| crystal | space group | theory | volume [Å³ per atom] |
|---|---|---|---|
| Ir₃In₃B | P6̄2m | r2SCAN | 17 |